At the r²SCAN+rVV10 level, Al₄Co₅Cu (space group P4/mmm) (at 10 GPa) shows a D(E) averaged from about 0.2 eV below to about 0.2 eV above EF of 0.517 states/eV per atom, a degree of spin polarisation around EF of -53.28 % and a maximum local spin moment of 0.876 μB.

At the r2SCAN level, hexagonal magnesium diboride shows a D(E) averaged from about 0.2 eV below to about 0.2 eV above EF of 0.217 states/eV per atom and an average vF of 8.820 10⁵ m/s.

At the HSE12 level, AgHfZr₂ (space group P4/mmm) (+2% biaxial strain in the (110) plane) shows a D(E) averaged from about 0.2 eV below to about 0.2 eV above EF of 0.466 states/eV per atom and an average vF of 3.577 10⁵ m/s.

At the rev-vdW-DF2 level, GaLaZn (space group Imma) shows a D(E) averaged from about 0.2 eV below to about 0.2 eV above EF of 0.522 states/eV per atom.

According to HSEsol+SOC, Ag₂La₄Ru (space group C2/m) (at 6 GPa) has a D(E) averaged from about 0.2 eV below to about 0.2 eV above EF of 0.540 states/eV per atom.

At the MS-B86bl level, AlPt₃ (space group Cmmm) shows a D(E) averaged from about 0.2 eV below to about 0.2 eV above EF of 0.462 states/eV per atom and an average vF of 4.877 10⁵ m/s.

At the LAK level, AlMo₅W₄ (space group P4/mmm) (remark: doubtful) shows a D(E) averaged from about 0.2 eV below to about 0.2 eV above EF of 0.675 states/eV per atom.

According to PBEsol, Heusler-type trimanganese silicide (+0.5% uniaxial strain along [111]) (remark: doubtful) has a D(E) averaged from about 0.2 eV below to about 0.2 eV above EF of 0.978 states/eV per atom, an average vF of 1.802 10⁵ m/s, a degree of spin polarisation around EF of 74.15 %, a maximum local spin moment of 2.254 μB, an E_MCA (positive: easy axis, negative: easy plane) of -0.002 meV per atom and a volumetric magnetocrystalline anisotropy Kmc (positive for easy axis, negative for easy plane) of -0.023 MJ/m³. Measurements on unstrained Mn3Si (DO3, Fm-3m) find an ordered moment of 1.72 μB (for Mn, B site).

At the PBEsol level, indium monobismuthide (space group P4/nmm) (+0.8% biaxial strain in the (110) plane) (remark: doubtful: it relaxed to a cell whose proportions differ from the given one's by over 8%) shows a D(E) averaged from about 0.2 eV below to about 0.2 eV above EF of 0.279 states/eV per atom, an average vF of 6.545 10⁵ m/s, a strain-induced change in total energy of 0.804 meV per atom and a mean in-plane normal stress in the tension-positive convention of 0.525 GPa.

According to HSE06, CPb₂Si₇ (space group R3m) (on the lattice of Sn2Si7C) has a D(E) averaged from about 0.2 eV below to about 0.2 eV above EF of 0.111 states/eV per atom.

At the r2SCAN level, Pd₅Zr₃ (space group P4/mmm) (+0.75% uniaxial strain along [110]) shows a D(E) averaged from about 0.2 eV below to about 0.2 eV above EF of 0.498 states/eV per atom, a strain-induced change in total energy of 0.613 meV per atom and a σ_uniaxial (tensile > 0) of 1.549 GPa.

At the r2SCAN level, PdCu2Al3 (space group P4/mmm) (+1.6% biaxial strain in the (001) plane, other dimensions held) shows a D(E) averaged from about 0.2 eV below to about 0.2 eV above EF of 0.235 states/eV per atom, a strain-induced change in total energy of 6.015 meV per atom and a mean in-plane normal stress in the tension-positive convention of 4.440 GPa.